Calculated properties

- cubic NaBaTiBiO6 [F-43m, no. 216], under biaxial strain of -0.5% in the (001) plane: HSE06 energy relative to the unstrained cell 0.861 meV/atom, mean in-plane stress, positive in tension -1.775 GPa
- 8H-SiC, under biaxial strain of -0.8% in the (11-20) plane: EDIP (force field) energy relative to the unstrained cell 2.041 meV/atom, mean in-plane stress, positive in tension -3.964 GPa